Simulation summary

Tl₂Cu₂HfSe₄ [C2/m], (010)-oriented surface, d_slab = 3.8 Å / DFT (r2SCAN) / E_vac − E_VBM: 5.3 eV
Li₄TeSeO₈ [P222₁] / DFT-PBEsol / density ρ: 4.159 g/cc / average distance from each atom to its closest neighbor: 1.866 angstrom / cell parameter a: 5.954 angstrom / cell length b: 5.983 angstrom / unit-cell parameter c: 8.122 angstrom / average bond length from Te to its 6 closest atoms: 1.958 angstrom
IrNiSi [P4/nmm], (001) surface, 11.9 Å film / hybrid DFT (HSE06) / D(E) averaged from about 0.2 eV below to about 0.2 eV above EF: 0.412 states/eV per atom
K₂NaSbO₄ [I4̄], (100)-oriented surface, d_slab = 12.2 Å / MACE-MPA-0+D3(BJ) (machine-learned potential) / surface energy σ: 0.5 J/m²